Simulation summary

amorphous In-Ga-Zn oxide (In:Ga:Zn = 10:1:1), H on metal at an O vacancy holding two H (charge 0) | LAK on r2SCAN geometries (remark: such values missed their lab check, which had only other elements; a learned potential made the glass; some sites include a lasting rearrangement of the glass) | mean magnitude of the ²H quadrupolar coupling constant C_Q over 14 sites: 0.059 MHz | ²H C_Q magnitude (min. of 14 sites): 0.029 MHz | highest absolute value of C_Q(²H) across 14 sites: 0.088 MHz | ²H NQCC (C_Q) magnitude scatter (1σ, N = 14 sites): 0.017 MHz
non-crystalline Ga2O3, hydroxyl's H at interstitial H (charge +1) | LAK on r2SCAN geometries (remark: such values missed their lab check, which had only other elements; a learned potential made the glass; some sites include a lasting rearrangement of the glass) | mean magnitude of the ²H quadrupolar coupling constant C_Q over 31 sites: 0.239 MHz | ²H C_Q magnitude (min. of 31 sites): 0.137 MHz | highest absolute value of C_Q(²H) across 31 sites: 0.294 MHz | ²H NQCC (C_Q) magnitude scatter (1σ, N = 31 sites): 0.046 MHz | ²H quadrupole coupling constant magnitude C_Q averaged over the 26 sites where the parent O is coordinated by 2 Ga: 0.241 MHz | ²H quadrupole coupling constant magnitude C_Q averaged over the 5 sites where the parent O is coordinated by 3 Ga: 0.228 MHz
amorphous In-Ga-O with In:Ga = 3:1, H on metal at an O vacancy holding one H (charge -1; with two electrons trapped on metals) | r2SCAN (remark: such values missed their lab check, which had only other elements; a learned potential made the glass; most sites may ionize in a larger cell; some sites aren't minima in HSE06; some sites include a lasting rearrangement of the glass; most sites are probably less stable than at charge +1) | mean magnitude of the nuclear quadrupole coupling constant C_Q of ²H over the 7 sites bonded to 1 In and 1 Ga: 0.072 MHz
a-InGaZnO (In:Ga:Zn = 1:4:1), hydroxyl's H at interstitial H (charge -1; with two electrons trapped on metals) | LAK on r2SCAN geometries (remark: such values missed their lab check, which had only other elements; a learned potential made the glass; some sites may ionize in a larger cell; some sites aren't minima in HSE06; most sites include a lasting rearrangement of the glass; most sites are probably less stable than at charge +1) | absolute ²H quadrupole coupling constant C_Q, averaged over the 4 sites where the attached O is coordinated by 1 In and 2 Ga: 0.221 MHz | size of the quadrupole coupling C_Q of ²H (mean over the 4 sites where its O is bonded to 1 In, 1 Ga and 1 Zn): 0.268 MHz